First-principles data

According to r²SCAN+rVV10, the etch step (*N)2(*NH)SiF + HF(g) + HF(g) → (*N)2SiF2 + *NH2 + HF(g) (HF breaking the Si-N back bond (to *NH), with a second HF as the proton's relay) on amorphous Si3N4 with 4.3 NH2 and 4.3 NH per nm² (at the Si that starts bonded to F at 1.61, N at 1.70, N at 1.78 and N at 1.82 Å, whose 1.70 Å bond breaks, 1.16 nm² cell) (remark: a proton is already shared or passed in the adsorbed state; one patch of a glass that a learned potential made; one site of one small amorphous model; the surface is metastable, as it has a lower form) has a ZPE contribution to E_coads of both molecules before reaction of 0.17 eV.
According to r²SCAN+rVV10, the etch step (*Si)Si(OH)3 + H2O(g) + H2O(g) → *SiH + H2O(g) + Si(OH)4(g) (H2O breaking the last Si-Si back bond, with a second H2O as the proton's relay; once the site has reacted with 2 H2O) on Si(100)-(2×1), with one H on each dimer atom (1.18 nm² cell) has a zero-point correction to the joint adsorption energy of both molecules before they react of 0.20 eV and a ZPVE correction to ΔE_rxn (separated products relative to separated reactants) of -0.01 eV.